Ag2AsS3 (Imm2) was studied in DFT-r2SCAN, where its V/N equals 22.3 Å³ per atom.

Within DFT-HSE06, Pb2ZrTiO6 (Cm) (-3% biaxial strain in the (010) plane) (remark: without LO-TO splitting) is found to have a top zone-centre optical mode of 803 cm⁻¹.

Ca2In3Sn (Cm) was studied in DFT-HSE06, where its density of states within about 0.2 eV of the Fermi energy equals 0.318 states/eV per atom.

YHg2 (P6/mmm) was studied in DFT (LDA), where its density of states within about 0.2 eV of the Fermi energy equals 0.566 states/eV per atom and its ⟨v_F⟩ equals 6.276 10⁵ m/s.

Within PET-OMAD-S (machine-learned potential), BaCdW2O8 (I-4m2) (remark: without LO-TO splitting) is found to have a top zone-centre optical mode of 976 cm⁻¹.

In7Sn2 (P-31m) (+0.8% biaxial strain in the (11-20) plane) was studied in r2SCAN+SOC (remark: doubtful), where its density of states within about 0.2 eV of the Fermi energy equals 0.438 states/eV per atom.

Sc3PdNi2 (P4/mmm) was studied in vdW-DF3-opt2, where its V/N equals 16.1 Å³ per atom.

Cu2InGaO4 (Pmma) was studied in DFT-HSE06, where its theoretical VBM–CBM gap equals 1.91 eV.

LaNiSi2 (R-3m) (on the lattice of SrNiSi2) was studied in DFT-r2SCAN, where its resistivity ρ at 300 K equals 21.6 μΩ cm.

Mg2CdZnS4 (R3m) was studied in SevenNet-l3i5 (machine-learned potential), where its VRH shear modulus G equals 18.92 GPa, its modulus of elasticity (Hill average) equals 51.07 GPa, its elastic tensor component C11 equals 86.53 GPa, its elastic tensor component C12 equals 43.67 GPa, its elastic tensor component C13 equals 38.19 GPa and its elastic tensor component C33 equals 96.87 GPa.

Within rVV10, InGaSe2Te (Cm) (-0.75% biaxial strain in the (001) plane) (remark: without LO-TO splitting) is found to have a top zone-centre optical mode of 271 cm⁻¹.

Within DFT-r2SCAN, zinc-blende GaSb (F-43m) (+2% biaxial strain in the (001) plane) is found to have an E_strained − E_unstrained of 6.333 meV atom⁻¹ and a mean in-plane stress (negative in compression) of 1.713 GPa.

GaAlAsSb (P3m1) (at 8 GPa) was studied in TPSSh, where its theoretical VBM–CBM gap equals 1.00 eV.

Within DFT-PBEsol, LaRu2Al2 (I4/mmm) is found to have a theoretical VBM–CBM gap of 0.00 eV.

Within r2SCAN+SOC, ScTiRh (P4/nmm) (on the lattice of ScTiCu) is found to have a density of states within about 0.2 eV of the Fermi energy of 0.927 states/eV per atom.

Zr2N (Pnnm) was studied in MS-PBEl, where its density of states within about 0.2 eV of the Fermi energy equals 0.477 states/eV per atom and its energy relative to the P42/mnm phase equals 0.00 meV atom⁻¹.